DFT results

Br loss from TaCl4Br⁺ to give TaCl4⁺ in the gas phase was studied in ωB97M-V//ωB97X-D3(BJ) (remark: not checked against measurements), where its energy of dissociation at 0 K equals 0.22 eV.
Within RPBE ΔSCF on r2SCAN+rVV10 geometries, an N atom (in C6H14NSi; bonded to 2 C and Si) of reacted SiH3(NiPr2) (split into C6H14NSi (on Ir and O), 2 × H (on Ir) and OH (with O from the slab, with no bond to the surface)) on p(2×2)-O/Ir(111) (0.25 ML, fcc hollow) (adsorbed at an areal density of 0.98/nm²) (remark: not checked against measurements; other products may be lower) is found to have a ΔBE(N 1s) vs. N bonded to 2 C and Si in SiH3(NiPr2)(g) (adsorbate-free surface work function added) of -0.68 eV.
Within r2SCAN+rVV10, the reaction O-[C4H12NSi]* + AlMe3 → O-AlMe2* + [C4H12NSi]Me (AlMe3 = trimethylaluminium) at a full inhibitor layer of bis(dimethylamino)dimethylsilane (bound by SiMe2(NMe2)2 + H* → SiC4H12N* + C2H7N; 2.1 per nm²) on a-SiO2 with a surface OH coverage of 4.1 per nm² (surface cell area 1.45 nm²) (remark: not checked against measurements; one patch of a glass that a learned potential made; the slab has a lower form) is found to have a transition-state energy relative to the separated reactants of 0.64 eV, an activation barrier relative to the adsorbed state of 1.93 eV and a reaction energy from the separated reactants to the adsorbed products of -1.52 eV.
Within r2SCAN+rVV10, one H2O molecule in vitreous Si4O5N2 (in the ring of 6 Si, 1 N and 5 O forming one cell's limiting constriction, whose centre lies 1.91 Å from the nearest atom of the undistorted network, shortest contact 1.88 Å for H···O) (remark: a learned potential made the glass; for the intact gas, which may also react with the glass) is found to have a jump length across the barrier of 4.5 angstrom, a Δr_max of the glass atoms (initial to final state of the jump) of 0.2 angstrom, a single-hop migration barrier from the shallower site (coarser settings) of 1.11 eV and a single-hop migration barrier from the deeper site (coarser settings) of 1.12 eV.
Within DFT-r2SCAN, zinc blende AlN doped with 33.3% Sc on the cation sites (zero pressure, one Al32Sc16N48 SQS) (remark: not checked against measurements) is found to have a ΔE relative to wurtzite of 118.1 meV per formula unit.
An O atom (bonded to 1 In and 2 Ga; 3.76 Å from the defect) at interstitial H (charge -1; as a hydroxyl; nearest metals In at 2.6 Å, Ga at 2.6 Å, Ga at 3.1 Å, In at 3.3 Å and Ga at 3.4 Å) in low-density a-InGaZnO4 (ρ = 5.53 g/cm³) was studied in LAK on r2SCAN geometries (remark: such values missed their lab check; a learned potential made the glass; metals trap two of the electrons, and in HSE06 such forms are almost never as stable as charge +1; the sign means little, as η is near 1), where its ¹⁷O quadrupole coupling C_Q (eQV_zz/h) equals -5.00 MHz.
Within rev-vdW-DF2, substitutional C at a site 0.7 Å below the Mo(111) surface (relaxed C position: off-site) (remark: a host atom moved far off its site; metastable, as a structure with a displaced host atom lies lower) is found to have a height of C relative to the top atomic plane of the clean surface of -1.06 angstrom, an off-centre displacement of the carbon atom of 0.92 angstrom, a minimum C–Mo interatomic distance of 2.07 angstrom, a Bader charge of the carbon atom of -1.27 e and a maximum host-atom displacement Δr_max of 1.31 angstrom.
Within r2SCAN+rVV10, a freestanding HfO2 membrane with (010) faces and 8 cation layers, derived from the polar oIII polymorph (Pca2_1) (P ∥ c, 2 H2O(ads) per face, 26 Å² cell) (remark: not checked against measurements) is found to have a surface stress along the 5.04 Å cell edge (tensile positive) of -1.32 N/m, a surface stress perpendicular to the 5.04 Å cell edge (tensile positive) of -1.65 N/m and a shear surface stress along the 5.04 Å cell edge (absolute value) of 0.00 N/m.
MoO2Cl2 adsorbed on a full inhibitor layer of pyridine (bound by pyridine → pyridine*; 0.9 per nm²) on a-Al2O3 with a surface OH coverage of 7.2 per nm² (surface cell area 1.11 nm²) was studied in transition-state theory on optB88-vdW//r2SCAN+rVV10 (remark: not checked against measurements; one patch of a glass that a learned potential made; the slab has a lower form; with estimated vibrations), where its molecular desorption activation energy from the local Arrhenius slope at 400 °C equals 1.59 eV, its log10 of the molecular desorption rate constant in s⁻¹ at 250 °C equals 1.9, its log10 of the molecular desorption rate constant in s⁻¹ at 400 °C equals 5.4 and its log10 of the molecular desorption rate constant in s⁻¹ at 550 °C equals 7.5.
A surface Ru atom (bonded to 6 Al and 4 Ru, and to 2 C and Ru of the adsorbate; 0.2 Å above the adsorbate-free surface's top heavy atom) beside reacted Ru(EtCp)2 (split into C14H17Ru (on Al and Ru) and H (on Ru)) on pristine RuAl(110) (adsorbed at an areal density of 1.00/nm²) was studied in r2SCAN on r2SCAN+rVV10 geometries (remark: other products may be lower), where its ground-state partial charge on Ru from Bader analysis equals -1.29 e and its final-state partial charge on Ru from Bader analysis, including the charge of the core hole equals -1.23 e.
The reaction 2 N(surface) + 3/2 O2(g) → 3 O(surface) + N2(g) on initially clean beta-Si3N4(10-10) with 3 O substituted for 2 N at each of 2.3 × 10¹⁴ sites/cm² (1.32 nm² supercell) was studied in HSE06//r2SCAN+rVV10 (remark: not checked against measurements; a rebuilt layer, which a real surface needn't reach), where its ΔEr averaged over coverage from 0 to this value equals -12.57 eV.
The H_i–H_i complex in bixbyite yttria (q = 0) was studied in DFT-r2SCAN, where its mean Bader charge on 2 Y atoms at 3.8 Å from the defect centre equals 2.21 e, its Q_O (Bader, single atom at r = 4.0 Å from the defect centre) equals -1.45 e, its mean Bader charge on 2 Y atoms at 4.1 Å from the defect centre equals 2.19 e, its Q_O (Bader, single atom at r = 4.2 Å from the defect centre) equals -1.45 e, its Q_Y (Bader, single atom at r = 4.3 Å from the defect centre) equals 2.20 e and its Q_O (Bader, single atom at r = 4.5 Å from the defect centre) equals -1.45 e.
RuO4 adsorbed on a full inhibitor layer of N,N-dimethylaniline (bound by PhNMe2 → C8H10N* + ½ H2; 1.9 per nm²) on bare Ru(0001) (1.57 nm² cell) was studied in transition-state theory on optB88-vdW//r2SCAN+rVV10 (remark: not checked against measurements; its electronic state is in doubt; with estimated vibrations), where its molecular desorption activation energy from the local Arrhenius slope at 250 °C equals 2.29 eV, its log10 of the molecular desorption rate constant in s⁻¹ at 150 °C equals -9.6, its log10 of the molecular desorption rate constant in s⁻¹ at 250 °C equals -4.4 and its log10 of the molecular desorption rate constant in s⁻¹ at 350 °C equals -0.8.
Within r2SCAN + spin-orbit coupling, BaAlGeF (P4/nmm) (r2SCAN structure) is found to have a (ρ₀λ)_a, constant mean free path of 72.0 ×10⁻¹⁶ Ω m², a ρ₀λ product along c (constant mean free path approximation) of 30900 ×10⁻¹⁶ Ω m² and a ρλ (constant λ, from direction-averaged σ) of 108 ×10⁻¹⁶ Ω m².
CrB-type niobium monoboride (orientation-averaged, single crystal, diffuse surface scattering (p = 0)) was studied in r2SCAN + spin-orbit coupling + a Boltzmann size-effect model (remark: not checked against measurements; its bulk resistivity comes from a calculation that missed its lab check), where its 295 K resistivity of a square nanowire, 5 nm × 5 nm cross-section equals 39.9 μΩ cm, its 295 K resistivity of a square nanowire, 10 nm × 10 nm cross-section equals 25.0 μΩ cm, its 295 K resistivity of a square nanowire, 20 nm × 20 nm cross-section equals 17.4 μΩ cm and its 295 K resistivity of a square nanowire, 50 nm × 50 nm cross-section equals 12.8 μΩ cm.
The point defect O_P in indium(III) phosphide (charge state -1, free-carrier scattering neglected, defect concentration 1 × 10²⁰ cm⁻³) was studied in PBEsol (partly with r2SCAN force constants) + T-matrix and Boltzmann transport (remark: the same calculation in r2SCAN missed its lab check on dopants that give free carriers; from a small supercell, whose images affect the defect strongly), where its mean rate of pure mass-difference scattering of phonons by defects at 0.5 THz equals 0.00099 ns⁻¹, its mean rate of pure mass-difference scattering of phonons by defects at 1 THz equals 0.021 ns⁻¹, its mean rate of pure mass-difference scattering of phonons by defects at 1.5 THz equals 0.21 ns⁻¹, its mean rate of pure mass-difference scattering of phonons by defects at 2 THz equals 0.84 ns⁻¹ and its mean rate of pure mass-difference scattering of phonons by defects at 3 THz equals 0.11 ns⁻¹.
An ordered monolayer of the carboxylic acid C5H10O2 (R-COOH → RCOO* + ½ H2, R = butyl) on clean Co(0001) single-crystal surface (molecular coverage 5.44 nm⁻², 2 per periodic cell) was studied in BEEF-vdW on rev-vdW-DF2 geometries (remark: not checked against measurements; uncertain by about 0.2 μB), where its FM slab spin moment difference, coated minus uncoated equals 0.0 μB per molecule.
The point defect Co_Ta in N5Ta4 (I4/m) was studied in PBEsol on r2SCAN geometries (remark: not checked against measurements), where its solution energy of Co relative to bulk Co and bulk Ta equals 3.54 eV.
Within ωB97M-V//ωB97X-D3(BJ), dissociative electron attachment to gas-phase La(SH)2 forming SH⁻ and La(SH) (remark: not checked against measurements; spin-contaminated) is found to have a minimum energy thermochemically required for the reaction at 0 K of 1.45 eV.
Within PBE0-D3(BJ)//ωB97X-D3(BJ), the homogeneous gas reaction in which Si(CH3)4 and Zn(C2H5)2 swap ligands to yield Si(CH2CH3)(CH3)3 and Zn(C2H5)(CH3) (remark: not checked against measurements) is found to have a ΔrH(298 K) of -8.7 kJ mol⁻¹.
Within DFT-r2SCAN, hydrogen interstitial (H_i) in a-In-Ga-Zn-O with In:Ga:Zn = 2:2:1 (total charge -1, r(H–In) = 1.81 Å, r(H–Ga) = 1.91 Å, r(H···O) = 2.42 Å to the nearest O) (remark: a learned potential made the glass; this method's wavenumbers just missed their lab check) is found to have a highest harmonic wavenumber of H of 1518 cm⁻¹ and a q_Bader(H) of -0.43 e.
Within DFT-HSE06, interstitial O in amorphous In2O3 (at a site where it rests at charge 0 as a peroxide ion, with O bonded to In at 2.17 Å, In at 2.46 Å, In at 2.46 Å, and O bonded to In at 2.12 Å, In at 2.22 Å) (remark: a learned potential made the glass; not checked against measurements, and a related check on crystals missed; a single hole may be bound too weakly; one site in one model; includes a lasting rearrangement of the glass) is found to have a (0/-) CTL below the CBM of -0.10 eV, a (-/2-) CTL below the CBM of 0.79 eV, a (0/-) CTL above the VBM of 2.13 eV and a (-/2-) CTL above the VBM of 1.24 eV.
Within RPBE at r2SCAN's lattice, the Zn_Si–C_Si complex in silicon (charge -2, C3v symmetry, local vibrational mode: the only one, 2-fold degenerate) is found to have a harmonic vibrational frequency (64-site supercell, single k-point) of 668 cm⁻¹.